Simulation summary

Calculations on an ordered monolayer of the carboxylic acid C7H6O2 (R-COOH → RCOO* + ½ H2, R = phenyl) on bare Ir(111) substrate with optB88-vdW on rev-vdW-DF2 geometries (remark: this kind of calculation missed its lab check) yield a grafting density giving the lowest per-molecule energy (of 3.93, 4.49 and 5.24) of 3.93 molecules/nm².

Calculations on V_Si near the SiO2/Si(111) interface (1.5 Å on the Si side of interface 2, site bonded to 4 Si atoms) with HSE06 (remark: one site in one model) yield a total spin moment in charge state 0 of 0.00 Bohr magnetons and a minimum Si–Si distance across the vacancy (q = 0) of 2.34 Å.

With r2SCAN molecular dynamics, we obtain for one impact of a neutral 50 eV Ar atom on bare Cu(100) (incident along the normal, on a line that passes 0.95 Å from Cu at the top and 1.75 Å from Cu at the top, slab at 0 K, depths below the host's highest atom, negative above it) (remark: one trajectory, not a mean) a distance of the incident particle from the nearest target atom 22.8 fs into the simulation of 1.39 Å, a distance of the incident particle from the nearest target atom 29.3 fs into the simulation of 1.57 Å, a distance of the incident particle from the nearest target atom 103.9 fs into the simulation of 2.72 Å, a distance of the incident particle from the nearest target atom 185.5 fs into the simulation of 3.23 Å, a distance of the incident particle from the nearest target atom 242.4 fs into the simulation of 3.24 Å and a distance of the incident particle from the nearest target atom 327.8 fs into the simulation of 4.17 Å.

With harmonic transition-state theory on rev-vdW-DF2, we obtain for the reaction Ru(tmm)(CO)3* + O* → Ru(CO)3* + CH2C(CH2)CH2O* on Ru(10-15) precovered with 8.9 O per nm² (1.69 nm² cell, tmm: trimethylenemethane) (remark: this method missed its lab check on clean surfaces' barriers; the layer rearranges into a higher form than its reference, and a lower one may exist; an adsorbed state may be short-lived; the layer rearranges into a lower form than its reference; the layer has a lower arrangement that the search missed; the barrier may be far too high, as the path may not begin at the reactant's lowest pose; the search may have missed a lower arrangement of the layer; the barrier may be too low, as DFT didn't follow the whole path; DFT didn't follow the whole path; may be too fast, as any rise to the separated fragments isn't counted) a lg(kf/s⁻¹) at 200 °C, site-normalised, unit coverages of -9.2, a lg(kf/s⁻¹) at 300 °C, site-normalised, unit coverages of -5.2 and a lg(kf/s⁻¹) at 400 °C, site-normalised, unit coverages of -2.4.

With detailed balance with unit sticking on rev-vdW-DF2, we obtain for the H2O2 adsorbate on Co(0001) (remark: this method missed its lab check on binding energies; some starts fell apart, so it may be short-lived) a base-10 logarithm of the desorption rate constant in s⁻¹ at 200 °C of 9.7, a base-10 logarithm of the desorption rate constant in s⁻¹ at 300 °C of 10.6 and a base-10 logarithm of the desorption rate constant in s⁻¹ at 400 °C of 11.2.

With HSE06-D3(BJ)//r2SCAN+rVV10 with a ωB97M-V cluster correction, we obtain for the reaction O-SiH(NMe2)2* + Me2NNH2 → O-SiH(NMe2)(NHNMe2)* + HNMe2 (co-reactant's ligand exchange; following O-H* + SiH(NMe2)3 → O-SiH(NMe2)2* + HNMe2; the grafted Si is bonded to one O of the surface) on α-cristobalite SiO2(101) at a hydroxyl coverage of 4.9 nm⁻² (one OH per silanol Si) (lateral cell size 1.63 nm²) (remark: not checked against measurements) a reactant adsorption energy (negative if bound) of -1.11 eV, an E(separated products) − E(separated reactants) of -0.05 eV, an energy of reaction with all products still adsorbed, relative to the isolated reactants of -0.77 eV and an energy change on desorption of the product molecule (adsorbed → gas) of 0.72 eV.

With PBEsol, we obtain for the band of the twist of NH2 bonded to Hf and Si (mixed with the wag of NH2 bonded to Hf and Si; the higher in wavenumber of 2 such; one mode per cell) at the reacting site before the step N-HfCl2(NH2)* + NH3 → N-HfCl(NH2)2* + HCl (earlier: HfCl4 binds at N-H and loses Cl as HCl, then NH3 replaces the grafted group's Cl with NH2, releasing HCl) on β-Si3N4(0001) (NH2: 6.0 nm⁻², NH: 6.0 nm⁻²) (A_cell = 1.5 nm²) (remark: not checked against measurements; rough, from few k-points) an IR band intensity per simulation cell (sum over both field directions parallel to the surface) of 240 km/mol.

Calculations on an O atom (bonded to 3 Hf at 2.04 to 2.21 Å; 1.8 Å into the amorphous HfO2 from the interface) in a stack of HfO2 on InGaZn4O7 (both amorphous) with HSE06 ΔSCF (remark: atoms' shifts narrowly missed their lab check; one small model of the interface) yield a ΔBE(O 1s) vs. the amorphous HfO2 interior mean of 0.08 eV.